Simulation summary

DFT-PBEsol run on BaSrZrHfO₆ (Pmmm) finished: volume = 14.2 Å³/atom
DFT-PBEsol run on Ni3Fe4 (C2/m) finished: volume = 11.0 Å³/atom